Computed values

In the lab, SnS (Pnma) shows a formation enthalpy of -105 kJ/mol, or -0.544 eV/atom. PBE predicts that tin monosulfide (space group Pnma, orthorhombic) has a ΔEf of -0.46 eV atom⁻¹.
SevenNet-0 (machine-learned potential) predicts that Pb₃HfTi₂O₉ (space group P4mm, tetragonal) (remark: doubtful: it relaxed to a cell whose proportions differ from the given one's by over 8%) has a bulk elastic modulus of 62 GPa.
When CoGa (Pm-3m) is measured, the formation enthalpy is -71 kJ/mol (B2). PET-OMat-S (machine-learned potential) gives B2 CoGa a ΔEf of -0.27 eV atom⁻¹.
mBJ predicts that calcite-type InBO3 (space group R-3c) (-4.5% biaxial strain in the (10-10) plane, other dimensions held) has a calculated smallest valence-to-conduction band gap at the same k-point of 6.240 eV.
HSE06@PBE predicts that PtP₂SnSe₆ (space group C2, monoclinic) (-1% [001] uniaxial strain) has a calculated smallest valence-to-conduction band gap at the same k-point of 1.286 eV.
MACE-MPA-0 (machine-learned potential) gives barium aluminum tantalate (space group Fm3̄m, cubic) a ΔEf of -3.14 eV atom⁻¹.
LDA gives ordered NbS₀.₂₅Se₁.₇₅ (space group P3m1, trigonal) (remark: doubtful) a DOS within ~0.4 eV of EF of 0.696 states/eV per atom.
PBEsol predicts that Pt₂Ge (space group P6₃/mmc, hexagonal) (at 1.5 GPa) has a volume change of -0.792 %.